Calculations on the band of the C-C stretch of CH bonded to two C and Ru (mixed with the bend of CH bonded to two C and two Ru; bend of CH bonded to two C and Ru; the 2nd highest in wavenumber of 3 such; one mode per cell) at the reacting site after the step RuCp2 → C10H9Ru* + H* (RuCp2 dissociates at a C-H bond of a ring) on p(2×2)-O on Ru(0001) at a quarter monolayer in hcp hollows (1.0 nm² per periodic cell) with rev-vdW-DF2 (remark: not checked against measurements; the product may have lower forms) yield an infrared intensity (per cell, field normal to the surface) of 0.0 km/mol.
With rev-vdW-DF2, we obtain for the band of the C-H stretch of CH2 bonded to C and N (the 2nd highest in wavenumber of 3 such; one mode per cell) at the reacting site after the step O-H* + SiMe3(NC4H8) → O-SiMe2(NC4H8)* + CH4 on amorphous SiO2 surface model (OH coverage = 4.1 nm⁻²) (1.5 nm² per periodic cell) (remark: not checked against measurements; one small patch, and a learned potential made the glass; the product may have lower forms) an infrared intensity (per cell, field normal to the surface) of 3.7 km/mol.
Calculations on the band of the symmetric Si-H stretch of SiH3 bonded to Si (one mode per cell) at the reacting site after the step SiH3Cl(g) → SiH3* + Cl* (at the two atoms of one dimer (bare Si and bare Si)) on (2×1) Si(001) with H termination everywhere else (2.4 nm² per periodic cell) with rev-vdW-DF2 (remark: not checked against measurements; the product may have lower forms) yield an infrared intensity (per cell, field normal to the surface) of 14 km/mol.
Calculations on the band of the bend of GeH bonded to three Ge (2 modes per cell) at the reacting site after the step AsH3(g) → AsH2* + H* (at the two atoms of one dimer (bare Ge and bare Ge)) on clean 2×1-reconstructed Ge(001) surface (2.6 nm² per periodic cell) with DFT (PBEsol) (remark: not checked against measurements; the product may have lower forms) yield an infrared intensity (per cell, field normal to the surface) of 0.6 km/mol.